Simulation summary

GGA-PBE predicts that ordered Cd0.75Zn0.25O (space group Pm-3m) has a formation energy from the elements of -1.02 eV per atom.

PET-OMat-S (machine-learned potential) predicts that Pb2MgSSe2 (space group P-3m1) has a formation energy from the elements of -0.76 eV per atom.

GGA-PBEsol predicts that Nb2CrCN2 (space group Imm2) has a formation energy from the elements of -0.80 eV per atom.

AM05 gives SnGeSi12 (space group R3m) a formation energy from the elements of 0.05 eV per atom.

r²SCAN gives ZnS (space group P63/mmc) a formation energy from the elements of -0.66 eV per atom. In the lab, ZnS (F-43m) shows a formation enthalpy of -205.98 kJ/mol (298 K, more stable of two crystalline forms).

MACE-MPA-0 (machine-learned potential) gives NaK3Cs2O2Te (space group P-4m2) a formation energy from the elements of -1.06 eV per atom.

GGA-PBEsol predicts that Ca6SiGeO2 (space group Imm2) (remark: doubtful: it includes the strain energy of another functional's geometry) has a formation energy from the elements of -1.57 eV per atom.

r²SCAN gives ReMoS2Se2 (space group P3m1) (remark: doubtful: it includes the strain energy of another functional's geometry) a formation energy from the elements of -0.52 eV per atom.